| crystal | symmetry | case | theory | result |
|---|---|---|---|---|
| wurtzite GaN | P63mc | Ca on Ga's site next to Sc on Ga's site, charge +1, spin 1, about Cs symmetry, nucleus: Ga with 4 N at 1.93 to 1.96 Å, 1.96 Å from the atom with the most spin, mean of 2 alike | DD-PBE0 on HSE06 geometries | quadrupole coupling eQVzz/h of ⁶⁹Ga 21.3 MHz; net spin on the atom (in its Voronoi cell) -0.007 electrons |
| β-Ga2O3 | C2/m | Be on Ga's site next to Cl on O's site, charge +1, spin 1/2, on the Ga site with 4 O at a mean 1.84 Å and the O site with 3 Ga at a mean 1.91 Å, about C1 symmetry, nucleus: Ga with 4 O at 1.82 to 1.88 Å, 3.27 Å from the atom with the most spin | DFT-HSE06 | quadrupole coupling eQVzz/h of ⁶⁹Ga 24.2 MHz; field-gradient asymmetry η 0.77; net spin on the atom (in its Voronoi cell) -0.003 electrons; net s spin on the atom (in its PAW sphere) -0.002 electrons; net p spin on the atom (in its PAW sphere) -0.004 electrons; net d spin on the atom (in its PAW sphere) 0.002 electrons |